Computed values

crystal	symmetry	method	result
cubic AuCs$_2$F$_6$Rb	Fm$\bar{3}$m	DFT (r2SCAN)	density 5.185 g/cm³; mean distance to the nearest neighbour 2.419 Å; lattice constant a 9.467 Å; mean distance from the Au site to its 6 nearest neighbours 2.124 Å
monoclinic Cu$_2$Fe$_2$Ni$_2$Pt	C2/m	DFT-PBEsol	density 11.17 g/cm³; mean distance to the nearest neighbour 2.472 Å; lattice constant a 8.125 Å; lattice constant b 3.583 Å; lattice constant c 5.674 Å; β of the conventional cell 97.18 °